Computed values

An O atom (bonded to 1 In, 1 Ga and 1 Zn; 3.48 Å from the defect) at interstitial H (charge -1; as a hydroxyl; nearest metals Ga at 2.4 Å, Zn at 2.5 Å, Zn at 2.5 Å, Zn at 2.9 Å and Ga at 3.1 Å) in InGaZnO4 in a low-density amorphous state at 5.53 g/cm³ was studied in LAK on r²SCAN geometries (remark: such values missed their lab check; a learned potential made the glass; it may ionize in a larger cell; metals trap two of the electrons, and in HSE06 such forms are almost never as stable as charge +1; includes a lasting rearrangement of the glass), where its oxygen-17 quadrupolar coupling C_Q equals 4.68 MHz.
Within r²SCAN with semicore states, an O atom (bonded to 2 In and 1 Zn at 2.05 to 2.22 Å) in amorphous indium gallium zinc oxide with an atomic ratio of In:Ga:Zn = 1:3:2 (quenched sample no. 7, free of defects) (remark: such values missed their lab check; a learned potential made the glass) is found to have an oxygen-17 quadrupolar coupling C_Q of 5.31 MHz.
An O atom (bonded to 1 In, 1 Ga and 1 Zn; 2.85 Å from the defect) at an O vacancy holding two H (charge +2; as one H on metal and a hydroxyl; the missing O was bonded to 1 In and 3 Zn; nearest metals In at 2.0 Å, Zn at 2.1 Å, Zn at 2.3 Å, Zn at 2.8 Å and Zn at 3.1 Å) in amorphous indium gallium zinc oxide with an atomic ratio of In:Ga:Zn = 3:1:1 was studied in LAK on r²SCAN geometries (remark: such values missed their lab check; a learned potential made the glass), where its oxygen-17 quadrupolar coupling C_Q equals 3.92 MHz.
Within LAK on r²SCAN geometries, an O atom (bonded to 2 In, 1 Ga and 1 Zn; 2.99 Å from the defect) at interstitial H (charge +1; as a hydroxyl; nearest metals Ga at 2.5 Å, Zn at 2.6 Å, In at 2.7 Å, Zn at 2.8 Å and In at 3.0 Å) in amorphous indium gallium zinc oxide with an atomic ratio of In:Ga:Zn = 2:1:1 (remark: such values missed their lab check; a learned potential made the glass; includes a lasting rearrangement of the glass) is found to have an oxygen-17 quadrupolar coupling C_Q of 2.15 MHz.
An O atom (bonded to 1 In and 2 Ga; 3.71 Å from the defect) at an O vacancy holding one H (charge +1; as H on metal; the missing O was bonded to 1 In and 3 Ga; nearest metals Ga at 1.8 Å, In at 2.0 Å, Ga at 2.5 Å, Ga at 2.7 Å and Ga at 3.0 Å) in amorphous In-Ga oxide (In:Ga = 1:1) was studied in LAK on r²SCAN geometries (remark: such values missed their lab check; a learned potential made the glass), where its oxygen-17 quadrupolar coupling C_Q equals 3.76 MHz.
An O atom (bonded to 1 In, 1 Ga and 1 Zn; 3.57 Å from the defect) at interstitial H (charge -1; as a hydroxyl; nearest metals Ga at 2.3 Å, Zn at 2.5 Å, Zn at 2.5 Å, Zn at 2.5 Å and Ga at 2.6 Å) in amorphous indium gallium zinc oxide with an atomic ratio of In:Ga:Zn = 4:2:3 was studied in LAK on r²SCAN geometries (remark: such values missed their lab check; a learned potential made the glass; it may ionize in a larger cell; metals trap two of the electrons, and in HSE06 such forms are almost never as stable as charge +1), where its oxygen-17 quadrupolar coupling C_Q equals 5.30 MHz.